LuAsO₃ [R3m]
functional: PBEsol0+SOC
theoretical band gap: 6.24 eV

MgAu₂In [Fm3̄m]
functional: revTPSS
theoretical band gap: 0.00 eV

Ga₃AlSbAs₃ [P3m1]
functional: HSE12s
theoretical band gap: 0.35 eV

Ca₃In₂O₆ [I4/mmm], at a pressure of 12 GPa
functional: HSE06
theoretical band gap: 2.58 eV